{"formula": "clean Co(0001) surface", "case": "reaction Ru(tmm)(CO)3 → Ru(tmm)(CO)2* + CO* (Ru(tmm)(CO)3 = tricarbonyl(trimethylenemethane)ruthenium) at a full inhibitor layer of acetylacetone (enol) (bound by Hacac → C5H7O2* + ½ H2; 2.7 per nm²), less one molecule per cell,, surface cell area 1.47 nm², p = 10 Pa", "xc": "transition-state theory on optB88-vdW//r2SCAN+rVV10", "remark": "not checked against measurements; a higher saddle may lie on the way; from a constrained structure, not a true saddle; with estimated vibrations", "decadic logarithm of the rate coefficient in s⁻¹ for reaction out of the adsorbed state at 250 °C": 4.8}
{"formula": "clean Mo(110) surface", "case": "surface Mo atom (bonded to 10 Mo, and to O and Mo of the adsorbate; level with the adsorbate-free surface's top heavy atom) beside reacted MoOCl4 (split into ClMoO (on Mo) and 3 × Cl (on Mo)), θ = 0.89 nm⁻²", "xc": "r2SCAN on r2SCAN+rVV10 geometries", "remark": "other products may be lower", "ground-state QTAIM charge of Mo [e]": 0.25, "q_Bader(Mo) with the core hole (hole charge included) [e]": -0.22}
{"formula": "3C-carborundum", "case": "gold atom occupying a silicon lattice site, neutral defect with 3 unpaired electrons", "xc": "HSE06", "remark": "from a small supercell, whose images affect the defect strongly", "onsite force constant Φii of the gold atom along any direction [eV/Å²]": 13.2}
{"formula": "the reaction SiCH3* + H* → CH4* + Si* on Si-terminated hexagonal MoSi2(10-11)", "xc": "rev-vdW-DF2", "remark": "this method missed its lab check", "transition-state energy relative to the separately adsorbed reactants [eV]": 2.11}
{"formula": "baddeleyite-type hafnium dioxide", "case": "pair made of hydrogen in an interstitial position and an aluminum atom occupying a hafnium lattice site, charge 0, C1 symmetry, atom: the defect's H, with 1 O and 1 Hf as neighbours", "xc": "r2SCAN", "single-atom spring constant k_max along the stiffest direction with all other atoms clamped [eV/Å²]": 45.9, "middle eigenvalue of the on-site force-constant matrix with all other atoms held fixed [eV/Å²]": 3.38, "on-site force constant along the softest direction (all other atoms fixed) [eV/Å²]": 1.13, "harmonic zero-point energy difference (H minus D) [meV]": 88}
{"formula": "amorphous oxide of In and Ga in the atomic ratio 1:1", "case": "H atom (of a hydroxyl; nearest O at 0.983 and 1.80 Å; its O has Ga at 1.95 Å (which has 5 O), In at 2.37 Å (4 O), In at 2.39 Å (6 O)) at interstitial H (charge -1; as a hydroxyl; nearest metals Ga at 2.5 Å, In at 2.7 Å, Ga at 2.8 Å, In at 3.1 Å and Ga at 3.3 Å)", "xc": "HSE06 on r2SCAN geometries", "remark": "such values missed their lab check, which had only other elements; a learned potential made the glass; it may ionize in a larger cell; metals trap two of the electrons, and in HSE06 such forms are almost never as stable as charge +1; includes a lasting rearrangement of the glass", "C_Q (e²qQ/h) of ²H [MHz]": 0.241, "quadrupole asymmetry parameter η": 0.04}
{"formula": "bare W(110)", "case": "reaction Al(iBu)3 → Al(iBu)2* + iBu* (Al(iBu)3 = triisobutylaluminium), 1.48 nm² cell", "xc": "r2SCAN+rVV10", "remark": "not checked against measurements", "ΔEr for forming the adsorbed products from the non-interacting reactants [eV]": -3.81}
{"formula": "InGaZnO4 quenched into the amorphous state at 270 K ps⁻¹", "case": "In atom (bonded to 6 O; 3.65 Å from the defect) at an O vacancy (charge 0; the missing O was bonded to 2 In and 1 Ga; nearest metals In at 1.7 Å, In at 2.1 Å, Ga at 2.4 Å, Ga at 3.1 Å and Ga at 3.4 Å)", "xc": "r2SCAN", "remark": "not checked against measurements; a learned potential made the glass; the structure isn't a minimum in HSE06; with the core hole its sign may differ", "initial-state In 1s core-level binding energy shift relative to the In average in the defect-free film [eV]": 0.49, "initial-state In 1s core-level binding energy shift relative to the same atom in the defect-free structure [eV]": 0.16}
{"formula": "AlH3 adsorbed on the Al/Ir-terminated IrAl(110) surface", "xc": "RPBE//rev-vdW-DF2", "remark": "the same calculation in rev-vdW-DF2 missed its lab check on binding energies; a bond is so stretched that an adsorbate may be little more than its pieces", "ΔG of adsorption at 200 °C and a pressure of 10 Pa, harmonic adsorbate model [eV]": -2.06, "ΔG of adsorption at 300 °C and a pressure of 10 Pa, harmonic adsorbate model [eV]": -1.83, "ΔG of adsorption at 400 °C and a pressure of 10 Pa, harmonic adsorbate model [eV]": -1.60}
{"formula": "amorphous In-Ga-Zn oxide (In:Ga:Zn = 5:1:6)", "case": "O vacancy (charge +1; the missing O was bonded to 2 In and 2 Zn; nearest metals In at 2.0 Å, Zn at 2.0 Å, In at 2.5 Å, Zn at 2.7 Å and Zn at 3.1 Å)", "xc": "HSE06 on r2SCAN geometries", "remark": "not checked against measurements; a learned potential made the glass; it may ionize in a larger cell; this form is never the stable one in HSE06", "rms width of the whole ESR spectrum from In, Ga and H hyperfine coupling [mT]": 345.8, "standard deviation σ of the entire In, Ga and H hyperfine pattern in ESR after removing the nucleus with the largest contribution [mT]": 67.2, "spin participation ratio (as a fraction of a cell of about 160 atoms)": 0.067}
{"formula": "gas-phase dissociative ionization e⁻ + GeCl2(OiPr) → GeCl(OiPr)⁺ + Cl + 2 e⁻", "xc": "PBE0-D3(BJ)//ωB97X-D3(BJ)", "remark": "not checked against measurements", "thermochemical threshold at 0 K [eV]": 11.19}
{"formula": "Ru–ring bond cleavage in Ru(cyclo[CH2CHCHCHCHCH])(CO)3* on Ru(10-11) to give adsorbed Ru(CO)3 and adsorbed cyclo[CH2CHCHCHCHCH]", "xc": "r2SCAN+rVV10//rev-vdW-DF2", "remark": "this method puts whole depositions too far uphill; a ligand is bound by another atom than usual", "reaction energy with each species adsorbed separately [eV]": -0.55}
{"formula": "one N atom replacing one O atom in amorphous In-Ga-Zn oxide (In:Ga:Zn atomic ratio 2:3:1)", "case": "on a threefold-coordinated O site with Ga (1.81, 1.87 Å) and In (2.25 Å) neighbors in the pristine host", "xc": "DD-PBE0", "remark": "a learned potential made the glass; not checked against measurements, and a related check on crystals missed; one site in one model", "E_CBM - E(-/+) [eV]": 1.61, "E(-/+) - E_VBM [eV]": 2.00}
{"formula": "an isolated pair of neutral Ga and I atoms", "case": "lowest electronic state found, spin-unrestricted", "xc": "scalar-relativistic r2SCAN", "twice the total spin projection (2S_z) at 0.8 Å": 0.00, "twice the total spin projection (2S_z) at 0.9 Å": 0.00, "twice the total spin projection (2S_z) at 1 Å": 0.00, "twice the total spin projection (2S_z) at 1.1 Å": 0.00, "twice the total spin projection (2S_z) at 1.2 Å": 0.00, "twice the total spin projection (2S_z) at 1.3 Å": 0.00}
{"formula": "monoclinic (P21/c) Hf0.5Zr0.5O2 with Gd on 6.25% of the cation sites and compensating vacancies on 1.56% of the O sites", "case": "clamped to the polar phase's (111) plane at +2% biaxial strain, in its own lowest orientation, one quasi-random Hf15Zr15Gd2O63 cell", "xc": "r2SCAN", "remark": "not checked against measurements; 4f levels left out", "calculated band gap Eg (counting any defect levels) [eV]": 4.22}
{"formula": "the gas-phase reaction TaCl4(O2CH) → TaHCl4 + CO2", "xc": "ωB97M-V//PBE0-D3(BJ)", "remark": "not checked against measurements", "enthalpy of activation at 298 K (one step) [kJ mol⁻¹]": 146.5, "single-step Gibbs free energy barrier at 298 K and 1 bar [kJ mol⁻¹]": 145, "single-step Gibbs free energy barrier at 500 K and 1 bar [kJ mol⁻¹]": 144, "single-step Gibbs free energy barrier at 700 K and 1 bar [kJ mol⁻¹]": 144}